{"compound": "uranium platinum germanide UPtGe", "space_group": "#44", "method": "r2SCAN meta-GGA", "heat of formation [eV per atom]": -0.87}